{"compound": "reaction Ru(CH2CHCHCH2)(PhEt)* → Ru(CH2CHCHCH2)* + PhEt* on Ru(0001) precovered with 7.5 NH per nm²", "system": "1.59 nm² cell, PhEt: ethylbenzene", "method": "optB88-vdW//rev-vdW-DF2", "remark": "the same calculation in rev-vdW-DF2 missed its lab check on clean surfaces' barriers; the layer has a lower arrangement that the search missed; the saddle has no imaginary mode on a rigid slab", "transition-state energy relative to the gas-phase reactant [eV]": -1.49, "ΔE_a,app (covered − clean), with gas-phase reference states [eV]": 1.66}